Computed values

1. hydroxylated m-ZrO₂(1̄11), bridging OH coverage 4.5 nm⁻², reaction HfCp2Me2 → Hf(C5H5)2Me* + Me* (HfCp2Me2 = bis(cyclopentadienyl)dimethylhafnium), lateral cell area: 1.33 nm²: optB88-vdW//r²SCAN+rVV10 (remark: r2SCAN+rVV10 missed its lab check on barriers; a lower path may exist) saddle-point energy relative to the isolated reactants -0.54 eV
2. copper dialuminide (I4/mcm, no. 140), Zn at the Al position: PBEsol on r²SCAN geometries (remark: not checked against measurements) Zn impurity formation energy, referenced to bulk Zn and bulk Al 0.36 eV
3. bare Ru(0001), reaction HfCl4 → HfCl3* + Cl* at a full inhibitor layer of hexafluoroacetylacetone (enol) (bound by Hhfac → C5HO2F6* + ½ H2; 2.5 per nm²), less one molecule per cell,, 1.57 nm² cell, gas at 10 Pa: transition-state theory on rev-vdW-DF2//r²SCAN+rVV10 (remark: not checked against measurements; with estimated vibrations) Arrhenius activation energy E_a with the adsorbed state as initial state, T = 250 °C 0.42 eV, common logarithm of the forward reaction rate coefficient (per second, from the adsorbed state) at 250 °C 9.0, log10 k_r (reverse reaction, k_r in s⁻¹) at 250 °C 9.4, log10 of the forward rate per site in s⁻¹ at 250 °C, ignoring the reverse reaction 4.1
4. hydroxylated α-cristobalite SiO₂(101) (single silanols, 4.9 OH/nm²), Zr atom (in Cl3H2HfO3Zr; bonded to 3 O, and to 2 O of the surface) of the adsorbed product of the step Zr-O-H* + HfCl4 → Zr-O-HfCl3* + HCl (earlier: ZrCl4 binds at O-H and loses Cl as HCl, then H2O replaces the grafted group's Cl with OH, releasing HCl (three times)), at a coverage of 0.61/nm²: r²SCAN ΔSCF on r²SCAN+rVV10 geometries (remark: its lab check passed, but had no case like this; its calibration, in a metal, may not carry over; the product may have lower forms; less sure for a transition metal in a compound) Zr 3d5/2 XPS binding energy referred to the vacuum level of the surface before adsorption and calibrated to a single measured peak 188.49 eV
5. bare (2×1) surface of three epitaxial Ge layers on Si(001), reaction PH3(g) → PH2* + H* (dissociative adsorption) at the two atoms of one dimer (bare Ge and bare Ge), 2.36 nm² slab cell: HSE06-D3(BJ)//r²SCAN+rVV10 (remark: not checked against measurements) adsorption energy prior to reaction, negative for binding -1.18 eV, ΔE_rxn from the separated reactants to the product -1.60 eV
6. a-SiC:H (42 at.% H, Si₄₀C₄₄H₆₀), reaction Si-Si + H2 → Si-H + H-Si of one molecule with one Si-Si bond, at one 2.29 Å bond picked for a low transition state, with the attacked Si bonded to 2 C and 2 Si, and the leaving Si to 1 H, 2 C and 1 Si at angles of 94°, 107° and 116° to the bond: r²SCAN on r²SCAN+rVV10 geometries (remark: the same calculation in r2SCAN+rVV10 missed its lab check on reaction energies; the glass is a bond-switching model; other bonds change too) product-state energy with the free molecule plus empty glass as the zero of energy (negative = more stable) 0.14 eV
7. vapor-phase elimination of atomic I from CrI₂ to give CrI: ωB97M-V//ωB97X-D3(BJ) (remark: not checked against measurements) 0 K bond dissociation energy 2.33 eV
8. isolated neutral Be–Ta atom pair, vs. E_cm, classical scattering on the repulsive part of V(r), lowest state found: scalar-relativistic CCSD(T) (remark: not checked against measurements) diffusion cross section at 100 eV 2.35 Å², diffusion cross section at 300 eV 1.32 Å², diffusion cross section at 1000 eV 0.615 Å², diffusion cross section at 3000 eV 0.271 Å²
9. Br atom elimination from SO₂Br₂ upon gas-phase electron capture to leave the SO₂Br⁻ anion: ωB97M-V//ωB97X-D3(BJ) (remark: not checked against measurements) thermodynamic threshold (T = 0 K) -2.43 eV
10. 4-atom W nanocluster on adsorbate-free beta-Si₃N₄(0001), unreacted with the surface: r²SCAN+rVV10 (remark: this method missed its lab check; the surface is metastable, as it has a lower form; the flat form isn't level) energy of the heaped or upright form less the flat-lying form -0.48 eV
11. amorphous HfO₂ surface with an OH density of 6.7 nm⁻², reaction iPrOH → OiPr* + H* (by O-H scission; iPrOH = isopropanol), 10 Pa gas pressure, 1.19 nm² cell: transition-state theory on optB88-vdW//r²SCAN+rVV10 (remark: r2SCAN+rVV10 missed its lab check on sticking probabilities; one patch of a glass that a learned potential made; with estimated vibrations) common logarithm of the forward reaction rate coefficient (per second, from the adsorbed state) at 250 °C 8.4
12. amorphous multicomponent oxide with In, Ga and Zn cations in a mole ratio of 1:1:2, O atom (neighbours Ga at 1.84 Å (which has 4 O), Zn at 1.94 Å (4 O), In at 2.06 Å (5 O); 2.62 Å from the defect) at an O vacancy (charge +1; the missing O was bonded to 1 In, 1 Ga and 2 Zn; nearest metals Zn at 2.2 Å, Ga at 2.3 Å, In at 2.5 Å, Zn at 2.7 Å and Zn at 2.9 Å): r²SCAN (remark: a learned potential made the glass; this form is never the stable one in HSE06) s-orbital spin population in the atom's PAW sphere 0.008 electrons, on-site p spin magnetisation within the PAW radius 0.044 electrons
13. 4H-silicon carbide, La at the C position, at the 2b Wyckoff position with 4 Si nearest neighbours, average distance 1.88 Å: r²SCAN with HSE06 band edges (remark: such peaks were too low in GaN; this method missed its lab check on levels) peak emission energy E_em for hole capture at charge -1 (if radiative) 2.13 eV
14. aqueous [Hg(C2O4)(H2O)3], distorted square pyramidal, singlet, ligand bound by 2 carboxyl O; ligand, in any protonation state: oxalate: B3LYP-D4/C-PCM with no outer waters highest harmonic vibrational frequency 3821 cm^-1
15. hydroxylated α-Al₂O₃(0001) slab with 15.3 bridging OH per nm² of surface, ordered monolayer of the silanetriol C12H12O3Si (O-H* + R-Si(OH)3 → O-Si(OH)2R* + H2O, R = biphenyl-4-yl), 5.11 × 10¹⁴ molecules/cm², 2 per cell: r²SCAN+rVV10 on rev-vdW-DF2 geometries (remark: this kind of calculation missed its lab check; such changes were mostly too negative; the silanes aren't cross-linked) work function change upon coating (vacuum level shift, no band bending) 1.08 eV
16. gas-phase reaction Ge(NHMe)4 → GeH(NHMe)3 + HN=CH2: r²SCAN-D4//PBE0-D3(BJ) (remark: not checked against measurements) single-step barrier height in enthalpy at 298 K 284.6 kJ/mol